DFT results

rev-vdW-DF2 predicts that neutral scandium on the tin site (ScSn) in Sc2SnTe4 (R-3m) (calculated in a cell of 28 atoms) (remark: doubtful: the moment doesn't fit the electron count, so bands are partly filled on this k-mesh) has a total spin magnetic moment of the cell of 0.816 μB and a maximum atom-resolved spin moment of 0.255 μB.

DFT-PBEsol predicts that manganese replacing nickel (MnNi) in Cu2Ni (Fm-3m) (1 out of 8) (remark: doubtful: the moment doesn't fit the electron count, so bands are partly filled on this k-mesh) has a total spin magnetic moment of the cell of 3.836 μB and a maximum atom-resolved spin moment of 3.576 μB.

DFT (LDA) predicts that tungsten replacing tantalum (WTa) in TaLaBa2O6 (R-3) (1 out of 4) (remark: doubtful) has a total spin magnetic moment of the cell of 0.472 μB and a maximum atom-resolved spin moment of 0.129 μB.

RPBE predicts that tin replacing scandium (SnSc) in thortveitite (Sc2Si2O7) (1 out of 10) has a total spin magnetic moment of the cell of 1 μB and a maximum atom-resolved spin moment of 0.377 μB.